Computed values

- indium gallium aluminum phosphide InGaAlP3 (space group P3m1, No. 156), neutral vacancy on the P sublattice (next to 1 Al and 3 Ga), simulation box of 24 atoms: HSEsol (remark: doubtful) net spin magnetization integrated over the cell 0.500 μB, max. atomic spin moment ms 0.054 μB
- palladium cobalt iridium silicide PdCoIr2Si8 (space group Cmmm, No. 65): PW91 electronic density of states near the Fermi level (within about 0.4 eV) 0.257 states/eV per atom